DFT results

crystal, symmetry, theory, volume [Å^3/atom]
Ti2WB2, P4/mbm, revTPSS, 11.4